First-principles data

compound	symmetry	case	theory	result
hexagonal Ta4GaInC2	P-6m2	on the lattice of Ta4GaAlC2	SOGGA	average DOS within approximately ±0.2 eV of the Fermi level 0.370 states/eV per atom
orthorhombic GeSiC	Imm2	-3% uniaxial strain along [100]	WC	average DOS within approximately ±0.2 eV of the Fermi level 0.199 states/eV per atom
CoIrGe2	Pmn21	+2% uniaxial strain along [010], other dimensions held	DFT (PBEsol)	average DOS within approximately ±0.2 eV of the Fermi level 0.777 states/eV per atom; strain energy 5.480 meV/atom; uniaxial stress (tension positive) 6.040 GPa
Ti3HfCN3	P4mm	-	HISS	average DOS within approximately ±0.2 eV of the Fermi level 0.281 states/eV per atom
tetragonal CsCdBi	P4/nmm	+3.6% shear strain between [100] and [001]	r2SCAN+SOC	average DOS within approximately ±0.2 eV of the Fermi level 0.119 states/eV per atom
cubic NbO	Pm-3m	-0.5% uniaxial strain along [111]	OFR2	average DOS within approximately ±0.2 eV of the Fermi level 0.359 states/eV per atom; strain energy 0.311 meV/atom; uniaxial stress (tension positive) -1.512 GPa
CuCo3Pt2	P2/m	-	DFT (PBEsol)	average DOS within approximately ±0.2 eV of the Fermi level 1.168 states/eV per atom; spin polarisation near the Fermi level -65.83 %; Voigt–Reuss–Hill shear modulus 108.1 GPa; polycrystalline Young's modulus (Hill) 280.2 GPa; maximum site-projected spin moment 1.786 Bohr magnetons; Poisson's ratio ν_H in the Hill approximation 0.297
TiNbGe	P-62m	-	LDA (VWN)	average DOS within approximately ±0.2 eV of the Fermi level 0.769 states/eV per atom